{"formula": "hydrogen-passivated Si(100)-2×1 surface with one hydrogen atom on each dimer atom", "case": "etch step (*Si)2(*SiH)SiF + HF(g) → (*Si)(*SiH)SiF2 + *SiH (HF breaking the Si-Si back bond; doped with As; As in place of a subsurface Si, two bonds from the site), 1.18 nm² supercell", "xc": "r2SCAN+rVV10", "remark": "a state is metallic, and so sensitive to the k-mesh; for very heavy doping, and the dopant's effect is uncertain by about 0.1 eV", "zero-point energy difference, product minus isolated reactants [eV]": 0.02}